First-principles data

At the GGA-PBEsol level, AlInGa2Sb3As (Pm) shows a formation energy from the elements of -0.10 eV/atom.
At the TPSS level, SrZrO3 (strontium zirconium oxide) (Pnma) (remark: doubtful: it includes the strain energy of another functional's geometry) shows a formation energy from the elements of -3.38 eV/atom. Experimentally, SrZrO3 (Pnma) has a formation enthalpy of -1767.3 kJ/mol (298 K).
According to PET-MAD-S 1.6+D3(BJ) (machine-learned potential), Y3InGa3AlN8 (Pm) has a formation energy from the elements of -1.03 eV/atom.
At the DFT-LDA level, Li2TaNbO6 (Amm2) (remark: doubtful: it includes the strain energy of another functional's geometry) shows a formation energy from the elements of -2.80 eV/atom.